DFT results

DFT-r2SCAN gives carbon impurity at the CSL Σ5 (210)[001] symmetric tilt boundary in fcc gold (optimal segregation site, A = 0.76 nm² per solute atom) a shortest C-Au distance from the solute of 2.04 Å, a Bader charge of the C solute of -0.35 e and a Voronoi volume of the C solute of 13.1 Å³.